Calculated properties

## monoclinic cobalt monogermanide in C2/m, interstitial Ar (Ar_i)
r2SCAN meta-GGA results
binding energy of one added Ar atom: -6.97 eV
change of the cell's net moment with one Ar atom added: 0.00 μB